First-principles data

- Ge(111) with a full monolayer of atomic H in atop positions, ordered monolayer of the alkyne C8H6 (Ge-H* + R-C≡CH → Ge-CH=CHR*, R = phenyl): optB88-vdW on rev-vdW-DF2 geometries (remark: not checked against measurements; a small difference, which magnifies errors) ΔE per added molecule (3.61 → 4.81 molecules/nm², ΔE < 0 favorable) -2.4 eV
- bare β-Ga2O3(010), ordered monolayer of the amine C18H39N (R-NH2 → RNH2*, R = octadecyl): r2SCAN+rVV10 on rev-vdW-DF2 geometries (remark: not checked against measurements; the uncoated surface has a lower, rebuilt form; a small difference, which magnifies errors; at one density or more, includes a rearrangement of the surface) ΔE per added molecule (1.46 → 2.91 molecules/nm², ΔE < 0 favorable) -2.9 eV, ΔE per added molecule (2.91 → 4.37 molecules/nm², ΔE < 0 favorable) -3.0 eV
- pristine Nb(110), ordered monolayer of the thiol C6H6S (R-SH → RS* + ½ H2, R = phenyl): rev-vdW-DF2 (remark: not checked against measurements; a small difference, which magnifies errors; at one density or more, a ring has leant over, and binds through its carbons) ΔE per added molecule (3.72 → 4.34 molecules/nm², ΔE < 0 favorable) -1.2 eV
- bare tetragonal SrTiO3(001), SrO-ended, ordered monolayer of the alcohol C8H18O (R-OH → RO* + H*, R = octyl, H* on a surface anion): optB88-vdW on rev-vdW-DF2 geometries (remark: not checked against measurements; a small difference, which magnifies errors) ΔE per added molecule (3.30 → 4.95 molecules/nm², ΔE < 0 favorable) -2.1 eV
- bare GeO2(110) in the rutile structure, ordered monolayer of the thiol C4H10S (R-SH → RS* + H*, R = butyl, H* on a surface anion): r2SCAN+rVV10 on rev-vdW-DF2 geometries (remark: not checked against measurements; sensitive to the slab's thickness; a small difference, which magnifies errors) ΔE per added molecule (2.80 → 3.74 molecules/nm², ΔE < 0 favorable) -0.8 eV
- uncovered (10-10) surface of hexagonal wurtzite-type ZnO, ordered monolayer of the phosphonic acid C11H26NO3P (R-PO(OH)2 → RPO3H* + H*, R = 11-aminoundecyl, H* on a surface anion): optB88-vdW on rev-vdW-DF2 geometries (remark: not checked against measurements; a small difference, which magnifies errors; at one density or more, protons moved, so the layer isn't quite the equation's product) ΔE per added molecule (2.39 → 2.98 molecules/nm², ΔE < 0 favorable) -4.7 eV
- bare RuO2(110), ordered monolayer of the carboxylic acid C13H26O2 (R-COOH → RCOO* + H*, R = dodecyl, H* on a surface anion): r2SCAN+rVV10 on rev-vdW-DF2 geometries (remark: not checked against measurements; r2SCAN+rVV10's magnetism here may be an artefact; a small difference, which magnifies errors; at one density or more, not every molecule is bonded to the surface; at one density or more, protons moved, so the layer isn't quite the equation's product; at one density or more, without spin, though the layer may be magnetic) ΔE per added molecule (3.40 → 5.10 molecules/nm², ΔE < 0 favorable) -1.6 eV
- pristine Ru(0001), ordered monolayer of the alkyne C12H5F17 (R-C≡CH → RCC* + ½ H2, R = 1H,1H,2H,2H-perfluorodecyl): r2SCAN+rVV10 on rev-vdW-DF2 geometries (remark: not checked against measurements; a small difference, which magnifies errors) ΔE per added molecule (2.27 → 2.65 molecules/nm², ΔE < 0 favorable) -4.5 eV, ΔE per added molecule (2.65 → 3.17 molecules/nm², ΔE < 0 favorable) -3.3 eV
- bare Rh(111), ordered monolayer of the alkyne C8H6 (R-C≡CH → RCC* + ½ H2, R = phenyl): BEEF-vdW on rev-vdW-DF2 geometries (remark: not checked against measurements; a small difference, which magnifies errors) ΔE per added molecule (3.22 → 4.02 molecules/nm², ΔE < 0 favorable) -2.0 eV, ΔE per added molecule (4.02 → 4.60 molecules/nm², ΔE < 0 favorable) 0.8 eV
- bare TiO2(110) in the rutile structure, ordered monolayer of the carboxylic acid C13H10O2 (R-COOH → RCOO* + H*, R = biphenyl-4-yl, H* on a surface anion): BEEF-vdW on rev-vdW-DF2 geometries (remark: not checked against measurements; sensitive to the slab's thickness; a small difference, which magnifies errors; at one density or more, not every molecule is bonded to the surface; at one density or more, protons moved, so the layer isn't quite the equation's product) ΔE per added molecule (3.49 → 5.23 molecules/nm², ΔE < 0 favorable) -0.7 eV
- adsorbate-free AlN(10-10), ordered monolayer of the carboxylic acid C13H10O2 (R-COOH → RCOO* + H*, R = biphenyl-4-yl, H* on a surface anion): optB88-vdW on rev-vdW-DF2 geometries (remark: not checked against measurements; a small difference, which magnifies errors) ΔE per added molecule (2.59 → 3.24 molecules/nm², ΔE < 0 favorable) -6.2 eV, ΔE per added molecule (3.24 → 4.32 molecules/nm², ΔE < 0 favorable) -3.6 eV
- adsorbate-free RuAl(110), ordered monolayer of the alkyne C8H6 (R-C≡CH → RCC* + ½ H2, R = phenyl): r2SCAN+rVV10 on rev-vdW-DF2 geometries (remark: not checked against measurements; r2SCAN+rVV10's magnetism here may be an artefact; a small difference, which magnifies errors) ΔE per added molecule (3.19 → 3.99 molecules/nm², ΔE < 0 favorable) -3.0 eV
- bare SnO2(110) in the rutile structure, ordered monolayer of the thiol C11H25NS (R-SH → RS* + H*, R = 11-aminoundecyl, H* on a surface anion): r2SCAN+rVV10 on rev-vdW-DF2 geometries (remark: not checked against measurements; sensitive to the slab's thickness; a small difference, which magnifies errors) ΔE per added molecule (2.33 → 3.11 molecules/nm², ΔE < 0 favorable) -2.4 eV, ΔE per added molecule (3.11 → 4.66 molecules/nm², ΔE < 0 favorable) -0.9 eV
- pristine Ta(110), ordered monolayer of the phosphonic acid C6H7O3P (R-PO(OH)2 → RPO3* + H2, R = phenyl): optB88-vdW on rev-vdW-DF2 geometries (remark: not checked against measurements; a small difference, which magnifies errors) ΔE per added molecule (3.72 → 4.35 molecules/nm², ΔE < 0 favorable) -4.1 eV, ΔE per added molecule (4.35 → 5.21 molecules/nm², ΔE < 0 favorable) -2.2 eV
- pristine Ni(111), ordered monolayer of the phosphonic acid C6H7O3P (R-PO(OH)2 → RPO3H* + ½ H2, R = phenyl): BEEF-vdW on rev-vdW-DF2 geometries (remark: not checked against measurements; a small difference, which magnifies errors) ΔE per added molecule (3.21 → 3.85 molecules/nm², ΔE < 0 favorable) -2.1 eV, ΔE per added molecule (3.85 → 4.81 molecules/nm², ΔE < 0 favorable) 0.3 eV
- hydroxylated m-HfO2(-111) (terminal OH: 2.3 per nm², bridging OH: 2.3 per nm²), ordered monolayer of the silanetriol C12H28O3Si (O-H* + R-Si(OH)3 → O-Si(OH)2R* + H2O, R = dodecyl): r2SCAN+rVV10 on rev-vdW-DF2 geometries (remark: not checked against measurements; the silanes aren't cross-linked; a small difference, which magnifies errors; at one density or more, protons moved, so the layer isn't quite the equation's product; at one density or more, includes a rearrangement of the surface) ΔE per added molecule (2.29 → 4.58 molecules/nm², ΔE < 0 favorable) -1.4 eV